First-principles data

Calculations on the reaction Ti(CH3)Cl3* + SiH3* → Ti(CH3)Cl2* + SiH3Cl* on Si-terminated C49-TiSi2(021) (axes a < c < b) with r²SCAN+rVV10//rev-vdW-DF2 (remark: this method puts whole depositions too far uphill; the surface itself rearranges) yield a reaction energy (each species adsorbed separately) of -0.16 eV.
With r²SCAN+rVV10//rev-vdW-DF2, we obtain for the CH3* → CH2* + H* step on the Al-terminated γ-TiAl(110) slab (remark: not checked against measurements; the slab's lower magnetic state isn't used) a reaction energy (each species adsorbed separately) of -0.76 eV.